Computed values

AlScGaInO₆ (R3)
functional: SevenNet-l3i5 (machine-learned potential)
Debye temperature (elastic): 587.5 K

NiO (nickelous oxide) (Fm3̄m), (001) face, 6.3 Å film
functional: PBE
remark: not the ground state
work function Φ: 4.37 eV
measured: NiO (Fm-3m): work function 6.3 eV (photoemission spectroscopy)